DFT results

We ran PBEsol on HSE06 geometries on a vanadium-for-silicon substitution in sinoite (Si2N2O) (charge 0, spin 1/2, about C1 symmetry, nucleus: Si with 1 O at 1.62 Å and 3 N at 1.71 to 1.73 Å, 2.97 Å from the atom with the most spin) and found that its integrated spin magnetization in the atom's Voronoi volume is 0.005 electrons.